r²SCAN+SOC predicts that a (100)-oriented surface of Au₂Zn₂In (No. 127) (film 11.7 angstroms in thickness) has a work function of 4.5 eV.
DFT-PBEsol predicts that a thin (110)-oriented layer of CdO (around 11 angstroms thick, outermost cadmium swapped out for mercury) has a work function of 5.3 eV.
DFT (LDA) predicts that a (11-20)-oriented surface of AlTiSiN (No. 186) (film 7.1 angstroms in thickness) (remark: doubtful: a label or description may not fit the structure that was computed) has a work function of 3.6 eV.
HSE12 predicts that a (11-20)-oriented surface of EuPdP (No. 194) (film 6.2 angstroms in thickness) (remark: doubtful) has a work function of 3.8 eV.
optB86b-vdW predicts that a (010)-oriented surface of IrGeP (No. 31) (film 10.8 angstroms in thickness) (remark: doubtful) has a work function of 4.6 eV.
hybrid DFT (HSE06) predicts that a (010)-oriented surface of BaMgAl₂Si (No. 44) (film 9.2 angstroms in thickness) has a work function of 3.3 eV.
DFT (LDA) predicts that the (101) surface of Ba5CaMg4 (P4/mmm) (4.2 Å film) has a work function of 1.4 eV.
hybrid DFT (HSE06) gives a (10-10) film of La6In2Sb (about 8 Å thick (on the ordered crystal's own axes), with Al for the outermost In) a work function of 3.0 eV.
r²SCAN+SOC gives a (110)-oriented surface of Au₆Ag₂Ge (No. 65) (film 13.8 angstroms in thickness) a work function of 4.9 eV.
hybrid DFT (HSE06) gives a (100) film of Sc3SiN (about 9 Å thick (on the ordered crystal's own axes)) a work function of 2.4 eV.
DFT (r2SCAN) gives a (110)-oriented surface of TiPdNiAl (No. 216) (film 10.6 angstroms in thickness) a work function of 4.3 eV.
r²SCAN+D4 predicts that the point defect I_Se in a sheet of Bi₂S₂Se (1 out of 7) has a work function of 4.7 eV.